Simulation summary

crystal & space group & system & theory & result \\
\hline
defect chalcopyrite zinc aluminum selenide & - & 300 K & DFT-r2SCAN & lattice thermal conductivity (κl) along [100] 8.7 W/(m·K); lattice thermal conductivity κl in the b direction 8.7 W/(m·K); phonon thermal conductivity parallel to c 11 W/(m·K) \\
ordered CrSI₀.₅Br₀.₅ & Pmm2 & 300 K & r2SCAN+rVV10 & phonon thermal conductivity 7.8 W/(m·K); monoisotopic lattice thermal conductivity 7.9 W/(m·K); κL at 100 nm grain size 5.1 W/(m·K); lattice component of thermal diffusivity 4.9 mm²/s; isochoric heat capacity per unit volume 1.58 MJ/(m³ K); heat-capacity-weighted anharmonic phonon linewidth as a percentage of frequency 0.92 \\